DFT results

Formula & Method & Sc–H distance in the transition state, breaking bond [Å] & Rigid-slab imaginary frequency at the first-order saddle point, given as a positive number [1/cm] & net charge on the adsorbate at the saddle point (Bader partitioning) [e] & Zero-point vibrational energy correction to the forward reaction barrier [eV] \\
\hline
surface dissociation step ScHI$_{2}$* + * → ScI$_{2}$* + H* on Al/Sc-terminated Al$_{3}$Sc(111) & rev-vdW-DF2 & 2.76 & 434 & -0.70 & -0.03 \\